| Crystal | Symmetry | Case | Functional | Remark | Result |
|---|---|---|---|---|---|
| gas-phase reaction Ru(dmpd)2 + NH3 → Ru(dmpd)(NH2) + Hdmpd | - | dmpd: 2,4-dimethylpentadienyl | ωB97M(2)//PBE0-D3(BJ) | not checked against measurements; the saddle lies below the separated products; the barrier from the reactants' complex may be much higher | one-step activation enthalpy at 298 K relative to the separated reactants 83.3 kJ mol⁻¹ |
| intermediate of the gas-phase ligand exchange Pt(CH3)3Cp + AlH3 → PtH(CH3)3 + AlH2Cp | - | S = 0, new bonds formed and old bonds not yet broken | ωB97M-V//ωB97X-D3(BJ) | not checked against measurements | ΔH(298 K) relative to separated reactants -120.8 kJ mol⁻¹ |
| low-density amorphous InGaZnO4 (5.53 g/cm³) | - | In atom (bonded to 5 O; to 6 O without the defect; 2.49 Å from the defect) at an O vacancy (charge +2; the missing O was bonded to 3 In and 1 Ga; nearest metals In at 1.7 Å, Ga at 2.5 Å, In at 2.5 Å, In at 2.6 Å and Zn at 3.0 Å) | LAK on r2SCAN geometries | such values missed their lab check, which had only other elements; a learned potential made the glass; includes a lasting rearrangement of the glass | ¹¹⁵In C_Q -248 MHz |
| subsurface N migration toward the (111) surface of Ir | - | 6 N adatoms per cell (10.3 nm⁻²), the most weakly bound one resurfacing from its preferred site at most 2.15 Å deep to its preferred surface site while the rest remain adsorbed | RPBE + harmonic transition-state theory on rescaled rev-vdW-DF2 geometries and vibrations | not checked against measurements | log10 k (k in s⁻¹) at 200 °C -5.4; log10 k (k in s⁻¹) at 300 °C -2.1; log10 k (k in s⁻¹) at 400 °C 0.1 |
| NO adsorbed on the clean Cu(111) surface | - | coverage 1.14 × 10¹⁴ cm⁻², molecular state | rev-vdW-DF2 | - | shortest bond length between an N atom of the adsorbate and an Cu atom of the surface 1.99 Å |
| hydroxylated monoclinic ZrO2(-111), with 4.5 bridging OH per nm² | - | band of the bend of OH bonded to two Zr (the lower in wavenumber of 2 such; one mode per cell) at the reacting site before the step O-H* + MoO2Cl2 → O-MoO2Cl* + HCl, 1.3 nm² cell | DFT-PBEsol | such values missed their lab check in r2SCAN+rVV10 | harmonic vibrational frequency 704 cm-1 |
| zinc-blende GaP | F-43m | Sb-on-Ga substitution | DD-RSH-CAM | - | spectral width of the emission at T = 300 K (e⁻ capture, initial q = +2) 0.33 eV |
| monoclinic Ga2O3 | - | N-on-O substitution, charge 0, spin 1/2, on the O site with 3 Ga at a mean 1.87 Å, about Cs symmetry, nucleus: O with 3 Ga at 1.84 to 1.95 Å, 2.99 Å from the atom with the most spin, mean of 2 alike | DD-PBE0 on HSE06 geometries | - | isotropic part of the ¹⁷O hyperfine tensor -1.30 MHz; anisotropic part b of the ¹⁷O hyperfine interaction (A∥ = a_iso + 2b) -2.03 MHz; electric quadrupole interaction constant eQV_zz/h of O-17 5.22 MHz; Voronoi atomic spin population ρ 0.009 electrons |
| TiCl4 + HI → TiCl3I + HCl protolysis transition state in the gas phase | - | reaction path with 2S+1 = 1 | ωB97X-D3(BJ) | - | length of the Ti-Cl bond being cleaved 2.41 Å; Mayer bond order of the breaking Ti–Cl bond 0.71; length of the H-I bond being cleaved 1.84 Å; Mayer bond order of the breaking H–I bond 0.51; incipient Ti–I bond distance 2.85 Å; Mayer bond index for the forming Ti-I bond 0.66 |
| CoAl | Pm-3m | free-standing 4.99 nm thick (110) film, 25 atomic layers, 300 K, current along [001], by projection on atomic spheres | DFT-PBEsol | - | fraction of the ballistic conductance carried by layer 7 from the top (Al/Co) 3.6 %; fraction of the ballistic conductance carried by layer 8 from the top (Al/Co) 3.6 %; fraction of the ballistic conductance carried by layer 9 from the top (Al/Co) 3.6 %; fraction of the ballistic conductance carried by layer 10 from the top (Al/Co) 3.6 %; fraction of the ballistic conductance carried by layer 11 from the top (Al/Co) 3.6 %; fraction of the ballistic conductance carried by layer 12 from the top (Al/Co) 3.7 % |
| (100)-(2×1) Si0.5Ge0.5 with one F on each dimer atom | - | etch step (*Si)GeF3 + *Si-F → *Si + *Si + GeF4(g) (GeF4 leaving, with a neighbour's F; once the site has reacted with 2 F2), starting geometry around one Ge atom: Ge-F bonds of 1.70, 1.74 and 1.75 Å, Ge-Si bond of 2.38 Å, in a cell of 1.22 nm² | rev-vdW-DF2//r2SCAN+rVV10 | r2SCAN+rVV10 missed its lab check on desorption; one random arrangement of the alloy; other bonds change too | ΔE_rxn including desorption of the products 2.16 eV; E_des of the gaseous product 0.37 eV |
| reaction Mo((CH3)3CN)(NH2)* → Mo((CH3)3CN)* + NH2* on Mo/N-terminated β-Mo2N(001) | - | - | r2SCAN+rVV10//rev-vdW-DF2 | this method puts whole depositions too far uphill; the program warned about an electronic state | energy of reaction with all species adsorbed separately 1.25 eV |